Within PBEsol ΔSCF on r2SCAN+rVV10 geometries, a C atom (bonded to 2 H, C and Si) of intact adsorbed Si(nPr)(OMe)3 on SiO₂ (amorphous, dried, strained and exposed Si, free OH: 1.4/nm²) (0.69 nm⁻² coverage) (remark: not checked against measurements; one small patch, and a learned potential made the glass; the surface is metastable, as it has a lower form) is found to have a core-level C 1s binding-energy shift (relative to C bonded to 2 H, C and Si in gaseous Si(nPr)(OMe)3) of 0.86 eV.